## Ag6 Au2 Sb1 (space group Immm, no. 71), (010) surface, 13.0 Å thick layer
WC results
mean density of states in a window of roughly ±0.2 eV centred on EF: 0.319 states/eV per atom

## Al6 Co5 Ni1 (space group P2/m, no. 10), (100) surface, 12.0 Å thick layer
DFT-HSE06 results
mean density of states in a window of roughly ±0.2 eV centred on EF: 0.259 states/eV per atom

## S1 Sb1 Sc2 (space group Pnma, no. 62), (001) surface, 13.1 Å thick layer
SCAN+rVV10 results
mean density of states in a window of roughly ±0.2 eV centred on EF: 0.850 states/eV per atom

## Sn (space group Pa-3)
BEEF-vdW results
mean density of states in a window of roughly ±0.2 eV centred on EF: 0.445 states/eV per atom

## Co4 Ge6 Mg1 (space group I-42m, no. 121), (100) surface, 9.1 Å thick layer
DFT-PBEsol results
mean density of states in a window of roughly ±0.2 eV centred on EF: 0.609 states/eV per atom
DOS spin polarization near EF: -28.92 %
largest local spin magnetic moment μ_spin: 0.741 Bohr magnetons

## YbIn3 (space group Pm-3m), (111) surface, 5.3 Å film
WC results
remark: doubtful
mean density of states in a window of roughly ±0.2 eV centred on EF: 0.632 states/eV per atom

## Cu1 Sn2 (space group Pnma, no. 62), (001) surface, 11.7 Å thick layer
DFT-r2SCAN results
remark: doubtful
mean density of states in a window of roughly ±0.2 eV centred on EF: 0.493 states/eV per atom

## Co1 Ir3 (space group Imm2, no. 44)
BEEF-vdW results
mean density of states in a window of roughly ±0.2 eV centred on EF: 1.022 states/eV per atom
Fermi velocity averaged over the Fermi surface: 3.766 10⁵ m/s
DOS spin polarization near EF: -4.62 %
largest local spin magnetic moment μ_spin: 1.857 Bohr magnetons

## Cu1 Y3 Zn2 (space group P4/mmm, no. 123), (101) surface, 13.2 Å thick layer
BEEF-vdW results
mean density of states in a window of roughly ±0.2 eV centred on EF: 0.987 states/eV per atom

## B1 Mn2 Rh6 (space group Fm-3m, no. 225), (111) surface, 13.4 Å thick layer
r2SCAN+rVV10 results
mean density of states in a window of roughly ±0.2 eV centred on EF: 0.836 states/eV per atom
DOS spin polarization near EF: 22.07 %
largest local spin magnetic moment μ_spin: 4.382 Bohr magnetons

## Ta2NbWC2 (space group P3m1), (11-20) surface, 6.2 Å film
DFT-HSE06 results
mean density of states in a window of roughly ±0.2 eV centred on EF: 0.529 states/eV per atom

## Ag3 Au1 In1 (space group R3m, no. 160), (11-20) surface, 8.9 Å thick layer
DFT-PBEsol results
mean density of states in a window of roughly ±0.2 eV centred on EF: 0.381 states/eV per atom